- tetragonal AuCuIn2Te4 (I-42m), Tl atom occupying an In lattice site (Tl_In), 1 in 8: DFT-r2SCAN lattice constant a 6.409 Å, lattice constant c 12.48 Å, change in volume per atom 0.547 %
- Ge9Si7 (Cm): DFT-r2SCAN lattice constant a 13.04 Å, lattice constant b 3.938 Å, lattice constant c 13.62 Å
- monoclinic GeHf2O8Sn (Pm), Ta atom occupying a Sn lattice site (Ta_Sn), 1 in 4: DFT-r2SCAN lattice constant a 4.698 Å, lattice constant b 3.154 Å, lattice constant c 9.427 Å, mean distance from the doped site to its 6 nearest neighbours 2.031 Å, change in volume per atom 0.132 %
- triclinic GaGe20Si12Sn15 (P1): DFT-r2SCAN lattice constant a 10.75 Å, lattice constant b 10.75 Å, lattice constant c 11.00 Å
- tetragonal Cl6K2MnNa (I4/m), Cs atom occupying a K lattice site (Cs_K), 1 in 6: DFT-r2SCAN lattice constant a 6.952 Å, lattice constant c 10.72 Å, mean distance from the doped site to its 8 nearest neighbours 3.458 Å, change in volume per atom 2.033 %
- In2Ga2P3Sb (P3m1), Ge substituting for P (site 1 of 3), 1 in 12: DFT-r2SCAN lattice constant a 4.093 Å, lattice constant c 13.87 Å, mean distance from the doped site to its 4 nearest neighbours 2.487 Å, change in volume per atom 0.309 %
- beta-NOTa (P21/c), P atom occupying a N lattice site (P_N), 4.17% P: DFT-HSE06 lattice constant a 4.990 Å, lattice constant b 5.053 Å, lattice constant c 5.208 Å, mean distance from the doped site to its 4 nearest neighbours 2.361 Å, change in volume per atom 1.763 %
- NbSn2S3Se3 (P3m1), Cl substituting for Se (site 1 of 3), 1 in 12: r²SCAN+D3(BJ) lattice constant a 3.651 Å, lattice constant c 18.22 Å, mean distance from the doped site to its 3 nearest neighbours 2.759 Å, change in volume per atom 1.028 %
- cubic N4OSr8 (F-43m): DFT-r2SCAN lattice constant a 10.95 Å, density 3.915 g/cm³, mean distance to the nearest neighbour 2.552 Å, shortest distance between two atoms 2.537 Å
- tetragonal AlRh3 (P4/mbm): DFT-r2SCAN lattice constant a 5.182 Å, lattice constant c 4.073 Å
- trigonal Cl6InNa3 (P-31c), Br atom occupying a Cl lattice site (Br_Cl), 1 in 24: DFT-HSE06 lattice constant a 6.976 Å, lattice constant c 12.57 Å, mean distance from the doped site to its 4 nearest neighbours 2.895 Å, change in volume per atom 0.802 %
- trigonal In3Pt2 (P-3m1), Al atom occupying a Pt lattice site (Al_Pt), 1 in 12: DFT-r2SCAN lattice constant a 4.605 Å, lattice constant c 5.545 Å, mean distance from the doped site to its 11 nearest neighbours 2.905 Å, change in volume per atom 1.220 %